DFT results

Task: estimate the VASP (PBE, half hole) result for the HO–Si–O–Si–CN dimer under −1% strain.
Answer: shift of the nitrogen 1s core level -0.79 eV and ΔEB(Si 2p) of the left atom 1.44 eV

Task: estimate the Quantum ESPRESSO (PBE, equivalent core) result for NC–Si–NH–Si(O)–F dimers at +1% strain.
Answer: shift of the nitrogen 1s core level -1.39 eV and ΔEB(Si 2p) of the left atom 1.32 eV

Q: What does r2SCAN ΔSCF with a full core hole give for the NC–Si–O–Si–F surface dimer?
A: The shift of the nitrogen 1s core level is -1.12 eV and the Si 2p binding energy shift of the right atom is 1.65 eV.

Q: What does r2SCAN ΔSCF with a full core hole give for the H2N–Si–Si–H dimer under +1.5% strain?
A: The shift of the nitrogen 1s core level is -0.04 eV, the ΔEB(Si 2p) of the left atom is 0.59 eV and the Si 2p binding energy shift of the right atom is 0.22 eV.

Q: What does VASP (PBE, initial state) give for the H–Si–NH–Si(O)–OCH3 dimer under −1% strain?
A: The shift of the nitrogen 1s core level is -0.19 eV and the Si 2p binding energy shift of the right atom is 0.76 eV.

Q: What does r2SCAN ΔSCF with a full core hole give for the Si–NH–Si dimer capped with HS on the left and Cl on the right and strained by +0.5%?
A: The shift of the nitrogen 1s core level is -1.02 eV and the Si 2p binding energy shift of the right atom is 1.34 eV.

Q: What does VASP (PBE, initial state) give for F–Si(NH)–S–Si(O)–CN dimers?
A: The shift of the nitrogen 1s core level is -0.63 eV, the ΔEB(Si 2p) of the left atom is 0.60 eV and the Si 2p binding energy shift of the right atom is 0.97 eV.

Q: What does VASP (PBE, half hole) give for a surface with H3C–Si(NH)–O–Si(O)(O)–OCH3 dimers, strained by +1.5%?
A: The shift of the nitrogen 1s core level is -1.43 eV and the Si 2p binding energy shift of the right atom is 3.73 eV.

Task: estimate the VASP (PBE, half hole) result for a surface with H3C–Si(NH)–O–Si(O)–OCH3 dimers, strained by +1.5%.
Answer: shift of the nitrogen 1s core level -1.77 eV and Si 2p binding energy shift of the right atom 2.02 eV

Task: estimate the Quantum ESPRESSO (PBE, equivalent core) result for the dimer-reconstructed HO–Si(NH)–S–Si–SH surface (strain: +0.5%).
Answer: shift of the nitrogen 1s core level -1.41 eV and Si 2p binding energy shift of the right atom 0.96 eV

Q: What does VASP (PBE, half hole) give for H3C–Si(NH)–O–Si(O)–OH dimers at +1.5% strain?
A: The shift of the nitrogen 1s core level is -1.77 eV and the Si 2p binding energy shift of the right atom is 2.08 eV.

Q: What does r2SCAN ΔSCF with a full core hole give for the Si–NH–Si dimer with H3C on the left and CCH on the right at +1.5% applied strain?
A: The shift of the nitrogen 1s core level is -1.02 eV and the Si 2p binding energy shift of the right atom is 1.19 eV.